Simulation summary

Tl6UO12 in No. 148 | PBEsol | theoretical density: 10.22 g cm⁻³
molybdenum(IV) telluride in No. 187 | r2SCAN+D4 | theoretical density: 6.82 g cm⁻³ | energy relative to competing phases: 29 meV per atom; vs lab value: MoTe2 (hexagonal, P63/mmc): density = 7.7 g/cm³ (298 K)
Li3BaCuSe3 in Pmma | r2SCAN+rVV10 | theoretical density: 4.72 g cm⁻³ | energy relative to competing phases: 30 meV per atom | atomisation energy per atom: 3.82 eV per atom
HfNi3B2 in No. 180 | r2SCAN | theoretical density: 10.25 g cm⁻³ | energy relative to competing phases: 101 meV per atom | atomisation energy per atom: 5.97 eV per atom | N(E_F): 0.67 per eV per atom
LuOsBe in No. 194 | r2SCAN | theoretical density: 12.64 g cm⁻³ | energy relative to competing phases: 195 meV per atom | atomisation energy per atom: 5.56 eV per atom | N(E_F): 0.54 per eV per atom
Sc2Pt3Sn3 in P63/mcm | r2SCAN | theoretical density: 10.48 g cm⁻³ | energy relative to competing phases: 98 meV per atom | atomisation energy per atom: 5.24 eV per atom | N(E_F): 0.36 per eV per atom
Gd2AuO3F in No. 156 | r2SCAN | theoretical density: 8.62 g cm⁻³ | energy relative to competing phases: 85 meV per atom | atomisation energy per atom: 6.04 eV per atom
La3SiCl2 in No. 71, nonmagnetic calculation | r2SCAN | theoretical density: 5.23 g cm⁻³ | atomisation energy per atom: 4.80 eV per atom | N(E_F): 0.619 per eV per atom
W2Pt4Sb in No. 123 | r2SCAN | theoretical density: 17.44 g cm⁻³ | energy relative to competing phases: 116 meV per atom | atomisation energy per atom: 6.14 eV per atom | N(E_F): 0.48 per eV per atom
Sr2MgZrO5 in No. 46 | r2SCAN | theoretical density: 4.64 g cm⁻³ | energy relative to competing phases: 64 meV per atom | atomisation energy per atom: 6.05 eV per atom
Tl2Bi2CuO5 in No. 75 | r2SCAN+rVV10 | theoretical density: 7.57 g cm⁻³ | atomisation energy per atom: 3.80 eV per atom
Nb2Rh6B in No. 123 | r2SCAN | theoretical density: 10.88 g cm⁻³ | energy relative to competing phases: 46 meV per atom | atomisation energy per atom: 6.27 eV per atom | N(E_F): 0.53 per eV per atom
Na2ZrGe2O7 in No. 2 | r2SCAN | theoretical density: 4.06 g cm⁻³ | atomisation energy per atom: 5.34 eV per atom
Ag2CoSe2 in No. 72 | r2SCAN | theoretical density: 7.25 g cm⁻³ | atomisation energy per atom: 3.25 eV per atom | N(E_F): 0.023 per eV per atom
Fe5Si2P in No. 63 | r2SCAN | theoretical density: 6.79 g cm⁻³ | atomisation energy per atom: 4.75 eV per atom | N(E_F): 0.34 per eV per atom
Au4In in P21/m | r2SCAN | theoretical density: 16.49 g cm⁻³ | energy relative to competing phases: 0 meV per atom | atomisation energy per atom: 3.33 eV per atom | N(E_F): 0.30 per eV per atom
TlBiO2 in C2/c | r2SCAN+rVV10 | theoretical density: 9.05 g cm⁻³ | energy relative to competing phases: 17 meV per atom | atomisation energy per atom: 3.73 eV per atom
CsB6S3 in No. 148 | PBE | theoretical density: 3.55 g cm⁻³ | atomisation energy per atom: 4.96 eV per atom | N(E_F): 0.02 per eV per atom
Na3MoO4 in Pmn21 | r2SCAN+U | theoretical density: 3.07 g cm⁻³ | energy relative to competing phases: 59 meV per atom
TcO(SO4)·H2O in No. 5 | r2SCAN | theoretical density: 3.32 g cm⁻³ | atomisation energy per atom: 4.39 eV per atom
vacancy-ordered double perovskite cesium chlorostannate | r2SCAN+rVV10 | theoretical density: 3.65 g cm⁻³ | energy relative to competing phases: -95 meV per atom | atomisation energy per atom: 3.32 eV per atom
Ba2OTe in P4/nmm | r2SCAN+rVV10 | theoretical density: 5.48 g cm⁻³ | energy relative to competing phases: -47 meV per atom | atomisation energy per atom: 4.97 eV per atom
Ta2PdB2 in No. 127 | PBE | theoretical density: 13.36 g cm⁻³ | energy relative to competing phases: 171 meV per atom | atomisation energy per atom: 7.04 eV per atom | N(E_F): 0.46 per eV per atom
Ti6AlSn in No. 187 | PBE | theoretical density: 5.16 g cm⁻³ | energy relative to competing phases: 11 meV per atom | atomisation energy per atom: 5.07 eV per atom | N(E_F): 0.78 per eV per atom